Calculated properties

r²SCAN+rVV10 run on ordered Ba0.2Ca0.8Te in C2/m finished: elastic shear modulus = 24 GPa, elastic modulus (E) = 61 GPa